DFT results

Within r2SCAN, hexagonal LaPtPb (P-62m) is found to have a phonon-limited resistivity at 300 K along the best direction in r2SCAN of 45.58 μΩ cm, a ratio of the highest to the lowest resistivity by direction in r2SCAN of 2.33, a phonon-limited resistivity at 77 K by Ziman's formula in r2SCAN of 16.25 μΩ cm, a rise of the phonon-limited resistivity with temperature at 300 K in r2SCAN of 0.34 % per K, a Drude lifetime of the electrons at 300 K of 13.1 fs and a plasma energy in r2SCAN of 2.25 eV.

Within r2SCAN, Ba2PtRhN2 (Pmmm) is found to have a phonon-limited resistivity at 300 K along the best direction in r2SCAN of 3.66 μΩ cm, a ratio of the highest to the lowest resistivity by direction in r2SCAN of 15.78, a phonon-limited resistivity at 77 K by Ziman's formula in r2SCAN of 0.78 μΩ cm, a rise of the phonon-limited resistivity with temperature at 300 K in r2SCAN of 0.445 % per K, a Drude lifetime of the electrons at 300 K in r2SCAN of 39.5 fs and a plasma energy in r2SCAN of 4.59 eV.

Within r2SCAN, hexagonal NaCd<sub>2</sub> (P6/mmm) is found to have a phonon-limited resistivity at 300 K along the best direction in r2SCAN of 11.00 μΩ cm, a ratio of the highest to the lowest resistivity by direction in r2SCAN of 1.09, a phonon-limited resistivity at 77 K by Ziman's formula in r2SCAN of 2.69 μΩ cm, a rise of the phonon-limited resistivity with temperature at 300 K in r2SCAN of 0.34 % per K, a Drude lifetime of the electrons at 300 K in r2SCAN of 8.5 fs and a plasma energy in r2SCAN of 7.02 eV.

tetragonal CaRh<sub>2</sub>Si<sub>2</sub> (I4/mmm) was studied in r2SCAN, where its phonon-limited resistivity at 300 K along the best direction in r2SCAN equals 8.04 μΩ cm, its ratio of the highest to the lowest resistivity by direction in r2SCAN equals 1.63, its phonon-limited resistivity at 77 K by Ziman's formula in r2SCAN equals 1.09 μΩ cm, its rise of the phonon-limited resistivity with temperature at 300 K in r2SCAN equals 0.402 % per K, its Drude lifetime of the electrons at 300 K in r2SCAN equals 21.4 fs and its plasma energy in r2SCAN equals 4.59 eV.

Within r2SCAN, tetragonal SrCu<sub>2</sub>GeAs (I4mm) is found to have a phonon-limited resistivity at 300 K along the best direction in r2SCAN of 16.97 μΩ cm, a ratio of the highest to the lowest resistivity by direction in r2SCAN of 1.26, a phonon-limited resistivity at 77 K by Ziman's formula in r2SCAN of 3.46 μΩ cm, a rise of the phonon-limited resistivity with temperature at 300 K in r2SCAN of 0.351 % per K, a Drude lifetime of the electrons at 300 K in r2SCAN of 13.3 fs and a plasma energy in r2SCAN of 4.49 eV.

rhombohedral Th<sub>2</sub>GeAs (R-3m) was studied in r2SCAN, where its phonon-limited resistivity at 300 K along the best direction in r2SCAN equals 18.83 μΩ cm, its ratio of the highest to the lowest resistivity by direction in r2SCAN equals 1.1, its phonon-limited resistivity at 77 K by Ziman's formula in r2SCAN equals 3.49 μΩ cm, its rise of the phonon-limited resistivity with temperature at 300 K in r2SCAN equals 0.35 % per K, its Drude lifetime of the electrons at 300 K equals 14.4 fs and its plasma energy in r2SCAN equals 4.11 eV.

tetragonal SrNi<sub>2</sub>B<sub>2</sub>N (I4/mmm) was studied in r2SCAN, where its phonon-limited resistivity at 300 K along the best direction in r2SCAN equals 34.40 μΩ cm.

Within r2SCAN, cubic Pd<sub>3</sub>InH (Pm-3m) is found to have a phonon-limited resistivity at 300 K along the best direction in r2SCAN of 14.35 μΩ cm, a ratio of the highest to the lowest resistivity by direction in r2SCAN of 1, a phonon-limited resistivity at 77 K by Ziman's formula in r2SCAN of 2.10 μΩ cm, a rise of the phonon-limited resistivity with temperature at 300 K in r2SCAN of 0.416 % per K, a Drude lifetime of the electrons at 300 K in r2SCAN of 33.6 fs and a plasma energy in r2SCAN of 3.18 eV.

B19 MgCd was studied in r2SCAN, where its phonon-limited resistivity at 300 K along the best direction in r2SCAN equals 5.37 μΩ cm, its ratio of the highest to the lowest resistivity by direction in r2SCAN equals 1.46, its phonon-limited resistivity at 77 K by Ziman's formula equals 1.20 μΩ cm, its rise of the phonon-limited resistivity with temperature at 300 K in r2SCAN equals 0.35 % per K, its Drude lifetime of the electrons at 300 K in r2SCAN equals 16.3 fs and its plasma energy in r2SCAN equals 6.84 eV.

Within r2SCAN, orthorhombic ThSiH (Cmcm) is found to have a phonon-limited resistivity at 300 K along the best direction in r2SCAN of 11.96 μΩ cm, a ratio of the highest to the lowest resistivity by direction in r2SCAN of 2.43, a phonon-limited resistivity at 77 K by Ziman's formula in r2SCAN of 2.79 μΩ cm, a rise of the phonon-limited resistivity with temperature at 300 K in r2SCAN of 0.40 % per K, a Drude lifetime of the electrons at 300 K of 9.8 fs and a plasma energy in r2SCAN of 5.04 eV.

Within r2SCAN, tetragonal ThCo<sub>2</sub>B<sub>2</sub>C (I4/mmm) is found to have a phonon-limited resistivity at 300 K along the best direction in r2SCAN of 23.19 μΩ cm, a ratio of the highest to the lowest resistivity by direction in r2SCAN of 1.07, a phonon-limited resistivity at 77 K by Ziman's formula in r2SCAN of 3.32 μΩ cm, a rise of the phonon-limited resistivity with temperature at 300 K in r2SCAN of 0.409 % per K, a Drude lifetime of the electrons at 300 K in r2SCAN of 18.2 fs and a plasma energy in r2SCAN of 3.32 eV.

orthorhombic ScRhH<sub>3</sub> (Cmcm) was studied in r2SCAN, where its phonon-limited resistivity at 300 K along the best direction in r2SCAN equals 2.87 μΩ cm, its ratio of the highest to the lowest resistivity by direction in r2SCAN equals 79.09, its phonon-limited resistivity at 77 K by Ziman's formula in r2SCAN equals 0.92 μΩ cm, its rise of the phonon-limited resistivity with temperature at 300 K in r2SCAN equals 0.491 % per K, its Drude lifetime of the electrons at 300 K in r2SCAN equals 39.6 fs and its plasma energy in r2SCAN equals 3.84 eV.

hexagonal ZrCu<sub>2</sub>Be<sub>3</sub> (P6/mmm) was studied in r2SCAN, where its phonon-limited resistivity at 300 K along the best direction in r2SCAN equals 9.80 μΩ cm, its ratio of the highest to the lowest resistivity by direction in r2SCAN equals 2.45, its phonon-limited resistivity at 77 K by Ziman's formula in r2SCAN equals 1.82 μΩ cm, its rise of the phonon-limited resistivity with temperature at 300 K equals 0.413 % per K, its Drude lifetime of the electrons at 300 K in r2SCAN equals 12.8 fs and its plasma energy in r2SCAN equals 4.86 eV.

Within r2SCAN, SrRuPF (P4/nmm) is found to have a phonon-limited resistivity at 300 K along the best direction in r2SCAN of 15.26 μΩ cm, a ratio of the highest to the lowest resistivity by direction in r2SCAN of 1021, a phonon-limited resistivity at 77 K by Ziman's formula in r2SCAN of 2.92 μΩ cm, a rise of the phonon-limited resistivity with temperature at 300 K of 0.38 % per K, a Drude lifetime of the electrons at 300 K in r2SCAN of 30.7 fs and a plasma energy in r2SCAN of 2.64 eV.

trigonal Ir<sub>3</sub>Be<sub>2</sub>Si (P-3m1) was studied in r2SCAN, where its phonon-limited resistivity at 300 K along the best direction in r2SCAN equals 2.33 μΩ cm, its ratio of the highest to the lowest resistivity by direction in r2SCAN equals 1.17, its phonon-limited resistivity at 77 K by Ziman's formula in r2SCAN equals 0.30 μΩ cm, its rise of the phonon-limited resistivity with temperature at 300 K in r2SCAN equals 0.415 % per K, its Drude lifetime of the electrons at 300 K in r2SCAN equals 41.8 fs and its plasma energy in r2SCAN equals 6.91 eV.

tetragonal KCo<sub>2</sub>P<sub>2</sub> (I4/mmm) was studied in r2SCAN, where its phonon-limited resistivity at 300 K along the best direction in r2SCAN equals 12.13 μΩ cm, its ratio of the highest to the lowest resistivity by direction in r2SCAN equals 18.52, its phonon-limited resistivity at 77 K by Ziman's formula in r2SCAN equals 1.79 μΩ cm, its rise of the phonon-limited resistivity with temperature at 300 K in r2SCAN equals 0.40 % per K, its Drude lifetime of the electrons at 300 K equals 25.0 fs and its plasma energy in r2SCAN equals 3.32 eV.

Sc2PCl2 (P-3m1) was studied in r2SCAN, where its phonon-limited resistivity at 300 K along the best direction in r2SCAN equals 18.14 μΩ cm, its ratio of the highest to the lowest resistivity by direction in r2SCAN equals 107.80, its phonon-limited resistivity at 77 K by Ziman's formula in r2SCAN equals 2.85 μΩ cm, its rise of the phonon-limited resistivity with temperature at 300 K in r2SCAN equals 0.39 % per K, its Drude lifetime of the electrons at 300 K in r2SCAN equals 16.2 fs and its plasma energy in r2SCAN equals 3.34 eV.

Within r2SCAN, trigonal NaLaCu<sub>2</sub>P<sub>2</sub> (P-3m1) is found to have a phonon-limited resistivity at 300 K along the best direction in r2SCAN of 33.97 μΩ cm.

cubic LuMgCd<sub>2</sub> (Fm-3m) was studied in r2SCAN, where its phonon-limited resistivity at 300 K along the best direction in r2SCAN equals 8.57 μΩ cm, its ratio of the highest to the lowest resistivity by direction in r2SCAN equals 1, its phonon-limited resistivity at 77 K by Ziman's formula in r2SCAN equals 1.74 μΩ cm, its rise of the phonon-limited resistivity with temperature at 300 K in r2SCAN equals 0.347 % per K, its Drude lifetime of the electrons at 300 K equals 17.0 fs and its plasma energy in r2SCAN equals 5.80 eV.

cubic HoZn (Pm-3m) was studied in r2SCAN, where its phonon-limited resistivity at 300 K along the best direction in r2SCAN equals 45.24 μΩ cm, its ratio of the highest to the lowest resistivity by direction in r2SCAN equals 1, its phonon-limited resistivity at 77 K by Ziman's formula equals 8.90 μΩ cm, its rise of the phonon-limited resistivity with temperature at 300 K in r2SCAN equals 0.347 % per K, its Drude lifetime of the electrons at 300 K in r2SCAN equals 5.2 fs and its plasma energy in r2SCAN equals 4.54 eV.

TiP-type HfP was studied in r2SCAN, where its phonon-limited resistivity at 300 K along the best direction in r2SCAN equals 24.20 μΩ cm.

trigonal CaThAl<sub>4</sub>C<sub>4</sub> (P-3m1) was studied in r2SCAN, where its phonon-limited resistivity at 300 K along the best direction in r2SCAN equals 42.19 μΩ cm, its ratio of the highest to the lowest resistivity by direction in r2SCAN equals 45.08, its phonon-limited resistivity at 77 K by Ziman's formula in r2SCAN equals 8.79 μΩ cm, its rise of the phonon-limited resistivity with temperature at 300 K equals 0.393 % per K, its Drude lifetime of the electrons at 300 K in r2SCAN equals 14.3 fs and its plasma energy in r2SCAN equals 2.34 eV.

orthorhombic Li<sub>2</sub>PtH<sub>2</sub> (Immm) was studied in r2SCAN, where its phonon-limited resistivity at 300 K along the best direction in r2SCAN equals 2.67 μΩ cm, its ratio of the highest to the lowest resistivity by direction in r2SCAN equals 42.37, its phonon-limited resistivity at 77 K by Ziman's formula in r2SCAN equals 0.71 μΩ cm, its rise of the phonon-limited resistivity with temperature at 300 K in r2SCAN equals 0.45 % per K, its Drude lifetime of the electrons at 300 K equals 49.5 fs and its plasma energy in r2SCAN equals 4.42 eV.

Within r2SCAN, RbRu2P2 (I4/mmm) is found to have a phonon-limited resistivity at 300 K along the best direction in r2SCAN of 16.36 μΩ cm, a ratio of the highest to the lowest resistivity by direction in r2SCAN of 6.19, a phonon-limited resistivity at 77 K by Ziman's formula in r2SCAN of 2.36 μΩ cm, a rise of the phonon-limited resistivity with temperature at 300 K in r2SCAN of 0.41 % per K, a Drude lifetime of the electrons at 300 K of 20.0 fs and a plasma energy in r2SCAN of 3.28 eV.